Computed values

monoclinic HfO2 (P21/c), Sn on Hf's site next to Zr on Hf's site, charge -2; r2SCAN meta-GGA; Bader charge on a single O atom at 4.1 Å from the defect centre -1.36 e; Bader charge on a single O atom at 4.2 Å from the defect centre -1.35 e; Bader charge on a single O atom at 4.3 Å from the defect centre -1.32 e; Bader charge on a single O atom at 5.9 Å from the defect centre -1.29 e
(0001)-oriented α-Al2O3 with its surface hydroxylated to 15.3 bridging OH per nm², O atom (in CH3AlClO3; bonded to H and O; accepting an H bond from O, donating an H bond to Cl) of the adsorbed product of the step O-AlMeCl* + O3 → O-AlCl(CH2-OOOH)* (earlier: AlMe2Cl monomer binds at O-H and loses Me as CH4), coverage = 0.73/nm2; r2SCAN on r2SCAN+rVV10 geometries (remark: the product may have lower forms); Bader atomic charge q(O) in the electronic ground state -0.66 e